1. Co1 Sc1 Si2 Ta1 [C2/m]: DFT-r2SCAN avg. NN distance at the Ta site (15 neighbors) 3.015 Å